Computed values

optB86b-vdW on r²SCAN geometries gives the point defect Ga(C) in niobium carbide (Fm-3m) (rich limits set by the pure elements or spontaneous vacancies, ignoring other compounds) (remark: not checked against measurements) a defect formation energy of dissolved Ga, Nb-rich chemical potentials, bulk Ga reference of 3.45 eV and a defect formation energy of dissolved Ga, C-rich chemical potentials, bulk Ga reference of 3.58 eV.

r²SCAN gives the point defect Os(Si) in molybdenum disilicide (I4/mmm) (rich limits set by the pure elements or spontaneous vacancies, ignoring other compounds) (remark: not checked against measurements; may not be converged with the cell's size) a defect formation energy of dissolved Os, Mo-rich chemical potentials, bulk Os reference of 3.40 eV and a defect formation energy of dissolved Os, Si-rich chemical potentials, bulk Os reference of 4.11 eV.

r²SCAN+rVV10 on rescaled r²SCAN geometries gives interstitial Cl in Ni3Si (Pm-3m) (most stable site, Cl taken from Cl2 gas) (remark: not checked against measurements; the small cell strains the interstitial, raising its energy) an energy of solution ΔE_sol (ZPE not included) of 6.54 eV and a solution energy E_sol with r²SCAN ZPE of 6.59 eV.

RPBE on r²SCAN geometries gives the point defect Al(i) in zirconium disilicide (Cmcm) (remark: not checked against measurements) an E_sol(Al) vs. bulk Al of 2.47 eV.